monoclinic indium gallium zinc oxide InGaZnO<sub>4</sub> (space group P2/m), substitutional tin impurity at the gallium site neighboring an interstitial fluorine atom, Ga and Zn ordered in rows, charge +1, spin 1/2, about Cs symmetry, nucleus: Ga with 4 O at 1.81 to 1.86 Å, 1.81 Å from the atom with the most spin | PBEsol on HSE06 geometries (remark: the isotropic part lacks core polarization) | isotropic ⁶⁹Ga hyperfine coupling a -48.3 MHz | axial ⁶⁹Ga hyperfine coupling b (A∥ = a + 2b) 1.56 MHz
reaction Mo(CH3C(CH2)(CH3)N)((CH3)3CN)(N(CH3)2)2* → Mo((CH3)3CN)(N(CH3)2)2* + CH3C(CH2)(CH3)N* on Si-terminated tetragonal MoSi2(112) | harmonic transition-state theory on rev-vdW-DF2 (remark: this method missed its lab check on barriers; the barrier may be far too high, as the path may not begin at the reactant's lowest pose) | log10 of the forward rate constant in s⁻¹ (200 °C) -3.6 | log10 of the forward rate constant in s⁻¹ (300 °C) -0.9 | log10 of the forward rate constant in s⁻¹ (400 °C) 1.0
t-HfO<sub>2</sub> (space group P42/nmc) with uncompensated vacancies on 3.12% of the O sublattice, constrained to polar-phase (111) (ε<sub>biaxial</sub> = -2%), own most stable orientation, Hf<sub>32</sub>O<sub>62</sub> per cell | r2SCAN+rVV10 (remark: this method missed its lab check; the tetragonal cell is distorted, and is tetragonal only on average) | energy relative to the polar Pca21 film 36.2 meV per formula unit
the aqueous cleavage of the Si-N bond of Si(NH2)F2-NH2 (a cluster model of silicon nitride) by acid hydrolysis with H3O⁺, 3 further explicit waters, etchant at 1 mol/L, a second alternative to the lowest path found, associative path | PBE0-D3(BJ)/SMD//B3LYP-D4 (remark: this method missed its lab check; ωB97M-V's Si-N barriers are far below those from measured etch rates) | Gibbs energy barrier at 25 °C (largest rise from the reactants or any minimum reached first) 66.8 kJ/mol
hydroxylated α-Al<sub>2</sub>O<sub>3</sub>(0001) (15.3 bridging OH per nm²) with adsorbed BrF<sub>3</sub>, coverage 0.73 × 10¹⁴ cm⁻², molecular state | ωB97M-V//r2SCAN+rVV10 (remark: not checked against measurements) | adsorption energy (negative if bound) -1.21 eV
gallium nitride GaN, gallium antisite on the nitrogen site, charge +2, spin 1, about C3v symmetry, nucleus: N with 4 Ga at 1.91 to 1.96 Å, 3.28 Å from the atom with the most spin, mean of 6 alike | HSE | net p spin on the atom (in its PAW sphere) 0.050 electrons
monoclinic P21/c phase of HfO<sub>2</sub> with 6.25% of its cations replaced by Sr, one adjacent cation plane after another along the c axis of the polar phase, and 3.12% of its O atoms removed for charge neutrality, relaxed lattice, Hf<sub>30</sub>Sr<sub>2</sub>O<sub>62</sub> simulation cell | r2SCAN+rVV10 (remark: not checked against measurements) | shortest edge of the pseudocubic cell 5.140 Å | middle edge of the pseudocubic cell 5.188 Å | longest edge of the pseudocubic cell 5.282 Å
4H-SiC (space group P63mc), F on C's site next to N on C's site, in its lowest form at each charge | r²SCAN (remark: not checked against measurements) | lowest principal value of the elastic dipole (positive if it expands the crystal) (charge 0) -8.2 eV | middle principal value of the elastic dipole (positive if it expands the crystal) (charge 0) 5.9 eV | highest principal value of the elastic dipole (positive if it expands the crystal) (charge 0) 25.9 eV
gaseous SiCl3I, name: trichloroiodosilane | ωB97M-V//ωB97X-D3(BJ) (remark: not checked against measurements) | adiabatic electron affinity 1.18 eV | anion vertical detachment energy 2.77 eV
rutile TiO2 with 1 In for Ti and 1 Sb for Ti in 8 formula units, lowest arrangement found, stress-free, space group Cm, the ideal rutile cell's axes a ≤ b | GGA-PBEsol (remark: not checked against measurements; undoped rutile TiO2 comes out much too soft; includes local shifts around the defects) | mean polar displacement of Ti along a 0.050 Å | mean polar displacement of Ti along b 0.050 Å | mean polar displacement of Ti along c 0.071 Å
O vacancy holding one H in amorphous Ga-Zn oxide (Ga:Zn = 1:5), H bound to a pair of Zn atoms at distances of 1.63 and 1.85 Å, q = +1, no O closer to H than the one at 2.93 Å | r²SCAN (remark: a learned potential made the glass; this method's wavenumbers just missed their lab check) | highest harmonic wavenumber of H 1478 cm-1 | Bader charge of H -0.43 e
H/Si(110) surface, H-covered everywhere but the reaction site, reaction SbCl3(g) → SbCl2* + Cl* (dissociative adsorption) at two bonded surface atoms (bare Si and bare Si), surface cell area 1.25 nm² | HSE06-D3(BJ)//r2SCAN+rVV10 with a CCSD(T) cluster correction (remark: not checked against measurements) | reaction energy (from the separated reactants to the product) -3.10 eV
gas-phase reaction ZrCl3(NC4H8) → ZrCl3 + NC4H8, NC4H8: pyrrolidino | ωB97M-V//PBE0-D3(BJ) (remark: not checked against measurements) | bond dissociation enthalpy at 298 K 366.1 kJ/mol | Gibbs energy of reaction at 298 K and 1 bar 316 kJ/mol | Gibbs energy of reaction at 500 K and 1 bar 279 kJ/mol | Gibbs energy of reaction at 700 K and 1 bar 242 kJ/mol
monoclinic ZrO2 (space group P21/c), Cl on O's site, charge 0, spin 1/2, on the O site with 3 Zr at a mean 2.09 Å, about C1 symmetry, nucleus: Zr with 7 O at 2.06 to 2.30 Å, 3.3 Å from the atom with the most spin | HSE (remark: hardly checked against measurements for such a metal; much of the isotropic part may be the PAW potential's error; the isotropic part is numerically unsure by about 3 MHz; the orbital term is left out, and may be large; the isotropic part lacks core polarization) | principal ⁹¹Zr hyperfine value (smallest in size) 2.68 MHz | principal ⁹¹Zr hyperfine value (middle in size) 4.36 MHz | principal ⁹¹Zr hyperfine value (largest in size) 5.29 MHz
atomic Ni on a single HfS<sub>2</sub> sheet (1T polytype, isolated adatom) | GGA-PBEsol (remark: the same calculation in r2SCAN+rVV10 missed its lab check on barriers) | hopping diffusion barrier in the easiest direction 1.122 eV
clean W(110), surface W atom (bonded to 10 W, and to C of the adsorbate; 0.1 Å above the adsorbate-free surface's top heavy atom) beside intact adsorbed pyridine, adsorption density 0.88 nm⁻² | r2SCAN+rVV10 | shortest bond length W-W 2.72 Å | longest bond length W-W 3.24 Å | bond length W-C (to the adsorbate) 2.19 Å
gaseous SiF(OEt), name: ethoxofluorosilicon | B2GP-PLYP-D3(BJ)//ωB97X-D3(BJ) (remark: not checked against measurements) | vertical ionization energy 9.93 eV | adiabatic ionization energy 9.23 eV
second transition state in the aqueous cleavage of the Si-O bond of Si(CH2NH2)(OH)2-OSiH3 (a cluster model of a low-k film or a silane's monolayer) by HF with H3O⁺, 3 further explicit waters, etchant at 1 mol/L, its parts already together, associative path; at this point: H transfer | B3LYP-D4/C-PCM | Si-O distance (bond to the leaving group) 1.866 Å | magnitude of the imaginary frequency 548 cm-1
SiO<sub>2</sub>(0001) (α-quartz) with a surface hydroxyl density of 9.7 nm⁻² in the form of geminal silanols, etch step (*O)2SiF2 + HF(g) + H2O(g) → (*O)SiF3 + *OH + H2O(g) (HF breaking the Si-O back bond, with H2O as the proton's relay), surface unit cell of 1.44 nm² | rev-vdW-DF2//r2SCAN+rVV10 (remark: r2SCAN+rVV10 missed its lab check on barriers; a higher saddle may lie on the way; a lower path may exist; the saddle covers only a later part of the step; the saddle covers only part of the step) | reverse barrier (from the adsorbed products) 0.51 eV
cubic Al (space group Fm-3m), free-standing 1.15 nm thick (111) film, 5-atomic-layer-thick film | PBEsol on rescaled r2SCAN geometries | density of states at the Fermi level 0.434 states/(eV atom)
alpha-Ta | HSE (remark: not checked against measurements) | Fermi surface area summed over both spins 68.5 Å⁻² | mean Fermi velocity 7.82 ×10⁵ m/s | density of states at the Fermi level 1.03 states/(eV atom)
gas-phase reaction MoO2Br2 + cyclo[OSiH2OSiH2] → MoO2(OSiH2OSiH2Br)Br, second reactant: a molecular model of a siloxane ring of two Si; surface modeled: silica | transition-state theory with Eckart tunneling on PW6B95-D3(BJ)//ωB97X-D3(BJ) (remark: not checked against measurements; overstated, as the saddle lies below the reactants) | log10 of the rate constant in cm³ molecule⁻¹ s⁻¹ (100 °C, high-pressure limit) -14.7 | log10 of the rate constant in cm³ molecule⁻¹ s⁻¹ (200 °C, high-pressure limit) -14.7 | log10 of the rate constant in cm³ molecule⁻¹ s⁻¹ (300 °C, high-pressure limit) -14.7 | log10 of the rate constant in cm³ molecule⁻¹ s⁻¹ (400 °C, high-pressure limit) -14.7
gaseous GeCl2I, name: dichloroiodogermyl radical | CCSD(T)//ωB97X-D3(BJ) (remark: not checked against measurements) | vertical ionization energy 8.99 eV | adiabatic ionization energy 8.08 eV | adiabatic electron affinity 3.82 eV
Zr-doped Cu Σ5 (210)[001] symmetric tilt grain boundary (fcc), on a Cu site at a distance of 2.6 Å from the grain boundary plane, 1 solute atom per 0.86 nm² of boundary | r²SCAN (remark: this method missed its lab check) | segregation energy from a substitutional site in bulk Cu (negative if bound) -0.31 eV